1. ordered PtS₀.₅Se₁.₅ (space group P3m1): r²SCAN density of states within about 0.4 eV of the Fermi level 0.180 states/eV per atom
2. ordered Sn₀.₂₅Si₁.₂₅Ge₀.₅C (space group P3m1), ε_biax = +3% in the (101̄0) plane, all other strains zero: PBE density of states within about 0.4 eV of the Fermi level 0.186 states/eV per atom, mean in-plane stress, positive in tension 8.107 GPa
3. Co₂NiSi₆ (space group Cmmm): r²SCAN density of states within about 0.4 eV of the Fermi level 0.242 states/eV per atom
4. ordered Hf₀.₅Zr₀.₅N (space group C2/m), +2% [100] uniaxial strain: PBE density of states within about 0.4 eV of the Fermi level 0.321 states/eV per atom, energy relative to the unstrained cell 4.653 meV/atom, uniaxial stress, positive in tension 6.386 GPa
5. iron digermanide (space group Fmmm), ε_biax = +2% in the (001) plane, all other strains zero: PBE density of states within about 0.4 eV of the Fermi level 0.447 states/eV per atom, largest spin moment on one atom 1.425 μB [expt.: unstrained FeGe2 (I4/mcm): ordered moment = 1 μB (for Fe, 4.2 K, approximate)]
6. NbMo₃S₃Se₂Te₃ (space group Pm), +2.25% [100] uniaxial strain: LDA (remark: doubtful) density of states within about 0.4 eV of the Fermi level 0.279 states/eV per atom
7. W₂MoS₉ (space group Cmmm), under an applied pressure of 2 GPa: TPSS density of states within about 0.4 eV of the Fermi level 0.590 states/eV per atom
8. Si6CGe5 (space group P3m1), +1.5% biaxial strain in the (0001) plane: PBEsol density of states within about 0.4 eV of the Fermi level 0.088 states/eV per atom, mean in-plane stress, positive in tension 2.782 GPa